First-principles data

Compound; Symmetry; System; Theory; Result; measured
tetragonal PtRu2Sc3; P4/mmm; -; DFT (r2SCAN); mean atomic volume 16.7 Å³/atom; -
monoclinic SnS; P2_1/m; -; r2SCAN+rVV10; "cell length a 4.264 Å; lattice parameter b 4.011 Å; lattice parameter c 5.966 Å; calculated density 5.168 g/cm³; mean nearest-neighbor separation 2.626 Å; average distance between S and its 3 nearest neighbours 2.667 Å"; SnS (orthorhombic, Pnma): density 5.22 g/cm³ (298 K)
hexagonal GaAlCu2O4; P-6m2; 2/2 superlattice; PET-MAD-S 1.6 (machine-learned potential); "arithmetic mean of the Voigt and Reuss shear moduli 79.90 GPa; Young's modulus (Voigt–Reuss–Hill average) 208.0 GPa; Poisson's ratio (Voigt–Reuss–Hill average) 0.302; isotropic aggregate VP 7.003 km s⁻¹; transverse elastic wave velocity in the polycrystal 3.732 km s⁻¹; elastic-constant Debye temperature TD 568.5 K"; -
trigonal Mg3Sn3Se5Te; P3m1; -; CAM-B3LYP; theoretical electronic band gap 3.15 eV; -